Calculations on an In atom (neighbours O at 2.10, 2.15, 2.17, 2.25, 2.27 and 2.54 Å; nearest metal Ga at 3.00 Å; 3.88 Å from the defect) at an O vacancy holding one H (charge 0; as H on metal; the missing O was bonded to 1 In, 1 Ga and 1 Zn; nearest metals Ga at 1.8 Å, Zn at 2.1 Å, In at 2.5 Å, Zn at 2.7 Å and Zn at 3.2 Å) in amorphous form of InGaZnO4 with LAK on r2SCAN geometries (remark: a learned potential made the glass; it may ionize in a larger cell; this form is never the stable one in HSE06) yield a s-like net spin within the atom's PAW radius of 0.006 electrons, an α minus β p-electron population in the atom's PAW sphere of 0.003 electrons and a net spin of d character in the atom's projector augmented-wave sphere of 0.001 electrons.
With HSE06 on r2SCAN geometries, we obtain for a Ga atom (neighbours O at 1.82, 1.86 and 1.88 Å; nearest metal In at 3.25 Å; 2.13 Å from the defect) with the most spin in its sphere at an O vacancy (charge +1; the missing O was bonded to 1 In and 2 Ga; nearest metals Ga at 2.1 Å, Ga at 2.5 Å, In at 2.6 Å, In at 3.3 Å and Ga at 3.3 Å) in amorphous In-Ga mixed oxide with a molar In-to-Ga ratio of 2:1 (remark: a learned potential made the glass; it may ionize in a larger cell; this form is never the stable one in HSE06) a s-like net spin within the atom's PAW radius of 0.121 electrons, an α minus β p-electron population in the atom's PAW sphere of 0.099 electrons and a net spin of d character in the atom's projector augmented-wave sphere of 0.003 electrons.
With LAK on r2SCAN geometries, we obtain for a Zn atom (neighbours O at 1.92, 1.96, 1.97 and 2.10 Å; nearest metal Ga at 2.89 Å; 4.57 Å from the defect) at an O vacancy (charge +1; the missing O was bonded to 1 In and 2 Ga; nearest metals Ga at 1.7 Å, In at 2.7 Å, Ga at 2.9 Å, Ga at 3.0 Å and Zn at 3.1 Å) in amorphous mixed oxide of indium, gallium and zinc in the atomic proportions 1:2:1 (remark: a learned potential made the glass; this form is never the stable one in HSE06) a s-like net spin within the atom's PAW radius of 0.002 electrons, an α minus β p-electron population in the atom's PAW sphere of 0.002 electrons and a net spin of d character in the atom's projector augmented-wave sphere of 0.002 electrons.
With r²SCAN, we obtain for a Ga atom (neighbours O at 1.84, 1.85 and 1.88 Å; nearest metal Zn at 2.83 Å; 1.7 Å from the defect) with the most spin in its sphere at an O vacancy holding one H (charge 0; as H on metal; the missing O was bonded to 1 Ga and 3 Zn; nearest metals Ga at 1.7 Å, Zn at 2.0 Å, Zn at 2.0 Å, Zn at 2.2 Å and Zn at 3.1 Å) in amorphous Ga-Zn mixed oxide with a molar Ga-to-Zn ratio of 1:5 (remark: a learned potential made the glass; this form is never the stable one in HSE06) a s-like net spin within the atom's PAW radius of 0.081 electrons, an α minus β p-electron population in the atom's PAW sphere of 0.097 electrons and a net spin of d character in the atom's projector augmented-wave sphere of 0.011 electrons.
Calculations on a Ga atom (neighbours O at 1.83, 1.89 and 1.90 Å; nearest metal Ga at 3.22 Å; 1.85 Å from the defect) with the most spin in its sphere at an O vacancy (charge +1; the missing O was bonded to 1 Ga and 2 Zn; nearest metals Ga at 1.9 Å, Zn at 2.3 Å, Zn at 2.5 Å, Ga at 3.3 Å and Ga at 3.5 Å) in amorphous Ga-Zn oxide (Ga:Zn = 5:1) with LAK on r2SCAN geometries (remark: a learned potential made the glass; this form is never the stable one in HSE06) yield a s-like net spin within the atom's PAW radius of 0.126 electrons, an α minus β p-electron population in the atom's PAW sphere of 0.104 electrons and a net spin of d character in the atom's projector augmented-wave sphere of 0.004 electrons.
Calculations on an In atom (neighbours O at 2.10, 2.15, 2.16, 2.21, 2.24 and 2.28 Å; nearest metal Ga at 2.99 Å; 3.65 Å from the defect) at an O vacancy (charge +1; the missing O was bonded to 1 In, 1 Ga and 1 Zn; nearest metals Zn at 2.1 Å, In at 2.4 Å, Ga at 2.4 Å, Ga at 2.6 Å and Zn at 3.2 Å) in amorphous mixed oxide of indium, gallium and zinc in the atomic proportions 3:2:1 with LAK on r2SCAN geometries (remark: a learned potential made the glass; this form is never the stable one in HSE06) yield a s-like net spin within the atom's PAW radius of 0.001 electrons, an α minus β p-electron population in the atom's PAW sphere of 0.001 electrons and a net spin of d character in the atom's projector augmented-wave sphere of 0.000 electrons.
With LAK on r2SCAN geometries, we obtain for a Zn atom (neighbours O at 2.00, 2.01 and 2.03 Å; nearest metal Zn at 2.83 Å; 2.19 Å from the defect) at an O vacancy holding one H (charge 0; as H on metal; the missing O was bonded to 1 Ga and 3 Zn; nearest metals Zn at 1.8 Å, Ga at 1.9 Å, Zn at 2.2 Å, Zn at 2.7 Å and Zn at 3.5 Å) in amorphous mixed oxide of indium, gallium and zinc in the atomic proportions 1:3:6 (remark: a learned potential made the glass; it may ionize in a larger cell; this form is never the stable one in HSE06) a s-like net spin within the atom's PAW radius of 0.029 electrons, an α minus β p-electron population in the atom's PAW sphere of 0.021 electrons and a net spin of d character in the atom's projector augmented-wave sphere of 0.006 electrons.
With r²SCAN, we obtain for a Zn atom (neighbours O at 1.89, 1.93 and 1.97 Å; nearest metal Zn at 2.77 Å; 2.26 Å from the defect) at an O vacancy (charge +1; the missing O was bonded to 2 In and 2 Zn; nearest metals In at 2.0 Å, Zn at 2.3 Å, Zn at 2.5 Å, In at 2.7 Å and Zn at 3.2 Å) in amorphous In-Zn mixed oxide with a molar In-to-Zn ratio of 1:2 (remark: a learned potential made the glass; it may ionize in a larger cell; this form is never the stable one in HSE06) a s-like net spin within the atom's PAW radius of 0.020 electrons, an α minus β p-electron population in the atom's PAW sphere of 0.030 electrons and a net spin of d character in the atom's projector augmented-wave sphere of 0.011 electrons.
Calculations on an In atom (neighbours O at 2.09, 2.10, 2.12, 2.21 and 2.31 Å; nearest metal Ga at 3.13 Å; 2.37 Å from the defect) at an O vacancy (charge +1; the missing O was bonded to 2 In and 2 Ga; nearest metals In at 2.0 Å, In at 2.4 Å, Ga at 2.4 Å, Ga at 2.7 Å and Zn at 3.1 Å) in amorphous In-Ga-Zn oxide (In:Ga:Zn = 2:3:1) with HSE06 on r2SCAN geometries (remark: a learned potential made the glass; it may ionize in a larger cell; this form is never the stable one in HSE06) yield a s-like net spin within the atom's PAW radius of 0.015 electrons, an α minus β p-electron population in the atom's PAW sphere of 0.010 electrons and a net spin of d character in the atom's projector augmented-wave sphere of 0.005 electrons.
With HSE06 on r2SCAN geometries, we obtain for a Ga atom (neighbours O at 1.84, 1.88, 1.88 and 1.90 Å; nearest metal Ga at 3.07 Å; 4.72 Å from the defect) at an O vacancy (charge +1; the missing O was bonded to 3 Ga; nearest metals Ga at 1.8 Å, Ga at 2.5 Å, Ga at 2.7 Å, In at 3.0 Å and Ga at 3.3 Å) in amorphous In-Ga mixed oxide with a molar In-to-Ga ratio of 1:1 (remark: a learned potential made the glass; it may ionize in a larger cell; this form is never the stable one in HSE06) a s-like net spin within the atom's PAW radius of 0.008 electrons, an α minus β p-electron population in the atom's PAW sphere of 0.005 electrons and a net spin of d character in the atom's projector augmented-wave sphere of 0.001 electrons.
Calculations on an In atom (neighbours O at 2.01, 2.04, 2.16, 2.17 and 2.38 Å; nearest metal Ga at 3.00 Å; 2.17 Å from the defect) at an O vacancy (charge +1; the missing O was bonded to 1 In and 2 Ga; nearest metals Ga at 1.8 Å, Ga at 1.9 Å, In at 2.2 Å, Ga at 3.0 Å and Ga at 3.2 Å) in amorphous In-Ga-Zn oxide (In:Ga:Zn = 1:4:1) with LAK on r2SCAN geometries (remark: a learned potential made the glass; this form is never the stable one in HSE06) yield a s-like net spin within the atom's PAW radius of 0.003 electrons, an α minus β p-electron population in the atom's PAW sphere of 0.002 electrons and a net spin of d character in the atom's projector augmented-wave sphere of 0.004 electrons.
Calculations on a Ga atom (neighbours O at 1.82, 1.85 and 1.94 Å; H at 1.64 Å; nearest metal Ga at 2.92 Å; 1.64 Å from the defect) at an O vacancy holding one H (charge 0; as H on metal; the missing O was bonded to 2 Ga and 1 Zn; nearest metals Ga at 1.8 Å, Zn at 2.0 Å, Ga at 2.9 Å, Zn at 3.0 Å and Zn at 3.1 Å) in amorphous Ga-Zn mixed oxide with a molar Ga-to-Zn ratio of 1:1 with HSE06 on r2SCAN geometries (remark: a learned potential made the glass; this form is never the stable one in HSE06) yield a s-like net spin within the atom's PAW radius of 0.006 electrons, an α minus β p-electron population in the atom's PAW sphere of 0.009 electrons and a net spin of d character in the atom's projector augmented-wave sphere of 0.001 electrons.
Calculations on a Zn atom (neighbours O at 1.99, 2.00, 2.07 and 2.16 Å; H at 1.87 Å; nearest metal Zn at 2.99 Å; 1.87 Å from the defect) at an O vacancy holding two H (charge +1; as two H on metals; the missing O was bonded to 2 In and 2 Zn; nearest metals Zn at 2.0 Å, In at 2.0 Å, Zn at 2.2 Å, In at 2.9 Å and Ga at 3.0 Å) in amorphous In-Ga-Zn oxide (In:Ga:Zn = 1:1:4) with LAK on r2SCAN geometries (remark: a learned potential made the glass; the structure isn't a minimum in HSE06; this form is never the stable one in HSE06) yield a s-like net spin within the atom's PAW radius of -0.004 electrons, an α minus β p-electron population in the atom's PAW sphere of 0.008 electrons and a net spin of d character in the atom's projector augmented-wave sphere of 0.035 electrons.
Calculations on an In atom (neighbours O at 2.01, 2.06, 2.08 and 2.09 Å; nearest metal Ga at 3.20 Å; 2.88 Å from the defect) at interstitial H (charge 0; as H on metal; nearest metals Zn at 1.7 Å, Ga at 2.0 Å, In at 2.9 Å, In at 3.0 Å and Ga at 3.2 Å) in amorphous mixed oxide of indium, gallium and zinc in the atomic proportions 2:1:2 with HSE06 on r2SCAN geometries (remark: a learned potential made the glass; the structure isn't a minimum in HSE06; this form is never the stable one in HSE06) yield a s-like net spin within the atom's PAW radius of -0.001 electrons, an α minus β p-electron population in the atom's PAW sphere of -0.001 electrons and a net spin of d character in the atom's projector augmented-wave sphere of 0.000 electrons.
With r²SCAN, we obtain for a Ga atom (neighbours O at 1.84, 1.84, 1.87 and 1.89 Å; nearest metal Ga at 3.11 Å; 2.43 Å from the defect) at interstitial H (charge 0; as unbonded H; nearest metals Ga at 2.4 Å, Ga at 2.4 Å, Ga at 2.5 Å, Ga at 2.7 Å and Ga at 3.0 Å) in amorphous form of Ga2O3 (remark: a learned potential made the glass; this form is never the stable one in HSE06) a s-like net spin within the atom's PAW radius of -0.003 electrons, an α minus β p-electron population in the atom's PAW sphere of -0.003 electrons and a net spin of d character in the atom's projector augmented-wave sphere of 0.003 electrons.